Calculated properties

The (001) surface of Co₃Ni₂Si₁₀ in C2/m (8.0 Å slab) was studied in PET-OMat-S (machine-learned potential), where its surface energy equals 1.6 J/m2.

The (11-20) surface of CrP in P63/mmc (4.5 Å film) was studied in PBE (remark: doubtful: it includes the strain energy of another functional's geometry), where its surface energy equals 2.1 J/m2.

The (101) surface of PdNi2 in I4/mmm (5.2 Å film) was studied in LDA (remark: doubtful: it includes the strain energy of another functional's geometry), where its surface energy equals 2.7 J/m2.

The (010) surface of GeSiO₄ in Cmmm (15.3 Å slab) was studied in PBEsol+D3(BJ) (remark: doubtful: it includes the strain energy of another functional's geometry), where its surface energy equals 1.6 J/m2.

Within PBEsol+D3(BJ), the (110) surface of Ga₂SeS in Pmn2₁ (10.4 Å slab) (remark: doubtful: it includes the strain energy of another functional's geometry) is found to have a surface energy of 0.7 J/m2.

The (100) surface of In₂BP₂As in I4̄m2 (3.8 Å slab) was studied in PBEsol, where its surface energy equals 0.5 J/m2.

The (100) surface of MnFeGe₄ in I422 (5.9 Å slab) was studied in PBE, where its surface energy equals 1.1 J/m2.

The (110) surface of Rb₂Se₃ in Cmc2₁ (18.7 Å slab) was studied in PBE (remark: doubtful: it includes the strain energy of another functional's geometry), where its surface energy equals 0.1 J/m2.

Within MACE-MPA-0 (machine-learned potential), the (001) surface of AlTaO4 in C2/m (6.2 Å film) is found to have a surface energy of 0.7 J/m2.

Within PBEsol, the (001) surface of Pt₂Ni₃Cu in P2/m (6.2 Å slab) (remark: doubtful: it includes the strain energy of another functional's geometry) is found to have a surface energy of 2.2 J/m2.

The (001) surface of pyrite-type PtSb2 in Pa-3 (6.5 Å film) was studied in PBEsol, where its surface energy equals 0.9 J/m2.

Within SevenNet-0 (machine-learned potential), the (112̄0) surface of InGaSb₂ in P3m1 (6.7 Å slab) is found to have a surface energy of 0.3 J/m2.

The (11-20) surface of BeGePAs in R3m (5.7 Å film) was studied in LDA (remark: doubtful: it includes the strain energy of another functional's geometry), where its surface energy equals 1.0 J/m2.

Within MACE-MPA-0 (machine-learned potential), the (010) surface of PdNiGe2 in P21/m (3.6 Å film) is found to have a surface energy of 0.9 J/m2.

Within PBEsol, the (110) surface of AlSb (6.5 Å slab) is found to have a surface energy of 0.7 J/m2.

Within MACE-MPA-0+D3(BJ) (machine-learned potential), the (110) surface of SrCaPCl in P4/mmm (15.2 Å slab) is found to have a surface energy of 0.5 J/m2.